Simulation summary

When interstitial H in loosely packed, low-density amorphous InGaZnO4 (4.75 g/cm³) (168-atom model no. 3, E_F = E_CBM, chemical potential from ½H2) is calculated with HISS (remark: a learned potential made the glass; not checked against measurements), the formation energy at the energetically preferred site for a hydroxyl beside a pair of trapped electrons, net charge -1 is -0.38 eV.
We ran r2SCAN with a full core hole on an O atom (neighbours Zn at 1.98 Å (which has 5 O), Zn at 2.02 Å (4 O), In at 2.20 Å (6 O), In at 2.33 Å (5 O)) in In-Ga-Zn oxide (amorphous, 5:1:6 metal atomic ratio) (pristine structure from quench run 5, 1 eV line broadening, absolute energy scale set by the measured peak of ZnO) (remark: not checked against measurements; a learned potential made the glass) and found that its oxygen K-edge photoabsorption cross section at peak 1 of 3 is 1.29 Mb, its maximum cross-section σ_max of O K-edge absorption peak 2 of 3 is 0.82 Mb and its O K-edge XANES intensity at the top of peak 3 of 3 (as a cross section) is 0.41 Mb.
When brittle cleavage along a (0001) sheet of Au solutes occupying Ru lattice sites in hexagonal Ru (ruthenium) [P63/mmc, no. 194] (gold sheet concentration 3.95/nm², equivalent to 1 in every 4 primitive planar cells, neutral supercell, split at an interlayer distance of 2.13 Å) is calculated with PBEsol on rescaled r2SCAN geometries (remark: the same calculation in r2SCAN missed its lab check), the segregation energy per Au atom from the bulk to the relaxed fracture surface (negative for an embrittler) is -1.69 eV and the change in relaxed work of separation ΔW_sep/W_sep,0 relative to the pure crystal is -17.6 %.
When the Se_Si-Zn_Si complex in diamond cubic silicon [Fd-3m, no. 227] (most favourable atomic arrangement for each defect charge) is calculated with DD-r2SCAN, the trap level E_t − E_v (1+/0) is 0.03 eV, the pressure coefficient of the (+1/0) transition level relative to the valence band maximum is -6 meV/GPa and the rate of change with pressure of E_C − E_T for the (+1/0) level is -11 meV/GPa.
When the reaction O-H* + (O)2Al(OiPr)* → (O)3Al* + iPrOH (later ligand exchange; following O-H* + AlMe2(OiPr) → O-AlMe(OiPr)* + CH4 and then O-H* + O-AlMe(OiPr)* → (O)2Al(OiPr)* + CH4; the grafted Al is bonded to two O and one OH of the surface) on hydroxylated α-Al2O3(0001), with 15.3 bridging OH per nm² (1.37 nm² cell) is calculated with rev-vdW-DF2//r2SCAN+rVV10 (remark: r2SCAN+rVV10 missed its lab check on barriers), the energy barrier is 0.67 eV, the reverse barrier from the adsorbed products is 0.27 eV and the overall reaction barrier, maximum energy rise from any state to a subsequent state, including product desorption is 1.77 eV.
When a Ga atom (bonded to 4 O; 3.95 Å from the defect) at an O vacancy (charge +2; the missing O was bonded to 1 Ga and 2 Zn; nearest metals Ga at 2.2 Å, Zn at 2.4 Å, Zn at 2.6 Å, Ga at 3.2 Å and Ga at 3.5 Å) in In-Ga-Zn oxide (amorphous, 1:4:1 metal atomic ratio) is calculated with r2SCAN meta-GGA (remark: such values missed their lab check; a learned potential made the glass; includes a lasting rearrangement of the glass), the C_Q(⁷¹Ga) is 19.0 MHz and the quadrupole asymmetry parameter η is 0.26.
When the Cl_O-Mg_Ga complex in β-gallium oxide [C2/m, no. 12] (+1 charge state, total spin 1/2, 3-coordinate O site (average O–Ga distance 1.91 Å) and 6-coordinate Ga site (average Ga–O distance 2.00 Å), approximate point group C1) is calculated with HSE06 hybrid DFT, the net unpaired spin on all chlorine atoms combined is 0.00 electrons, the net unpaired spin on all gallium atoms combined is -0.01 electrons, the net unpaired spin on all magnesium atoms combined is 0.00 electrons and the net unpaired spin on all oxygen atoms combined is 1.02 electrons.
When Si-terminated IrSi(011) with one Ir atom 0.8 Å below the surface replaced by Pd (shortest axis b, longest axis c) is calculated with r2SCAN+rVV10 on rescaled rev-vdW-DF2 geometries (remark: the same calculation in rev-vdW-DF2 missed its lab check on pure metals), the substitution energy of Pd for Ir relative to bulk Pd and bulk Ir is -0.26 eV and the E_seg (vs. equivalent site 3.5 Å deep, negative when this site is preferred) is -0.21 eV.
When an ordered monolayer of the sulfonic acid C10H5F17O3S (R-SO3H → RSO3* + H*, R = 1H,1H,2H,2H-perfluorodecyl, H* on a surface anion) on clean (001) surface of monoclinic ZrO2 (2.48 molecules per square nanometre, with 2 in the computational cell) is calculated with r2SCAN+rVV10 on rev-vdW-DF2 geometries (remark: this kind of calculation missed its lab check; such changes were mostly too negative; the surface may rebuild to a lower form; includes a rearrangement of the surface), the coating-induced vacuum level shift without band bending is -0.20 eV.
When amorphous Ru50Ti50 with one Ru atom replaced by Ga (sample mean, one value per site) is calculated with PBEsol on r2SCAN geometries (remark: not checked against measurements; a learned potential made the glass), the substitutional energy with respect to bulk gallium and bulk ruthenium is -0.51 eV.
When gaseous Se(OH)(OtBu) (name: (tert-butoxo)(hydroxo)selenium) is calculated with ωB97M-V//ωB97X-D3(BJ) (remark: not checked against measurements; spin-contaminated), the anion VDE is 2.78 eV.
When the aqueous cleavage of the Sn-O bond of Sn(CH3)2(OH)-OSn(OH)2CH3 (a cluster model of a tin-oxo resist) by H2O2 (keeping its O-O bond) (3 further explicit waters, etchant at 1 mol/L, a path on which the metal first binds the new group) is calculated with r2SCAN-D4/SMD//B3LYP-D4 (remark: this method missed its lab check; includes the metal's uptake of water; the metal may hold too few waters; forms with a further bridge, which can be much lower, were left out), the Gibbs free energy of the reactant complex relative to the separated reactants at 25 °C is -17.2 kJ mol⁻¹, the Gibbs energy of activation for TS1 measured from the separated reactants (Sn-O formation and H transfer, 25 °C) is -3.8 kJ mol⁻¹, the Gibbs free energy of the intermediate (bond intact, new non-water ligand on the metal) relative to the separated reactants at 25 °C is -22.1 kJ mol⁻¹ and the ΔG(separated reactants → product complex) at 25 °C is -9.7 kJ mol⁻¹.
We ran PBEsol on rescaled r2SCAN geometries on a freestanding 4.03 nm thick membrane with (110) surface orientation, made of cubic Al1 Os1 [Pm-3m, no. 221] (19-atomic-layer film with current flowing along [1-10] at 300 K) (remark: not checked against measurements) and found that its ballistic conductance per unit width for a Fermi level shift of -0.2 eV is 51.6 G₀/nm, its ballistic conductance per unit width for a Fermi level shift of -0.1 eV is 49.4 G₀/nm, its ballistic conductance per unit width for a Fermi level shift of +0.1 eV is 46.4 G₀/nm and its ballistic conductance per unit width for a Fermi level shift of +0.2 eV is 44.8 G₀/nm.
We ran r2SCAN on HSE06 geometries on Al on Hf's site next to interstitial H in HfO2 [Pca21] (charge +1, spin 1/2, about C1 symmetry, nucleus: Al with 5 O at 1.85 to 1.97 Å and 1 H at 2.12 Å, part of the defect, 2.47 Å from the atom with the most spin) (remark: a lower, rearranged state exists; the electron may be partly the host's own) and found that its quadrupole coupling constant C_Q(²⁷Al) is 5.23 MHz and its net spin within the atom's Voronoi cell is -0.001 electrons.
When a shorted capacitor of polar (Pca21) Hf0.5Zr0.5O2 (001) between O-ended IrO2(100) electrodes (8 cation planes thick, ordered alloy, rutile IrO2 strained to fit the film, abrupt single-domain model, polarization counted from cubic fluorite, with 1/2 O removed for each outermost cation at its top interface, polarized toward the top interface) is calculated with spin-polarized r2SCAN+rVV10 on geometries relaxed without spin (remark: the same calculation in HSE06 missed its lab check; an electrode reconstructed; the film became distorted at an interface), the n-type SBH (polarization away from the interface) is 3.62 eV, the electron barrier height for polarization directed toward the interface is 1.77 eV, the hole injection barrier at the electrode from which the polarization points away is 0.98 eV and the hole barrier height for polarization directed toward the interface is 2.83 eV.
We ran RPBE//rev-vdW-DF2 on Co(acac)3 adsorbed on Si-terminated CoSi2(111) precovered with 5.4 Cl per nm² (1.49 nm² cell, acac: acetylacetonate) (remark: the same calculation in rev-vdW-DF2 missed its lab check on clean surfaces) and found that its binding energy to the surface (negative if bound) is 2.11 eV and its change in adsorption energy relative to the clean surface (positive = weaker binding) is 0.58 eV.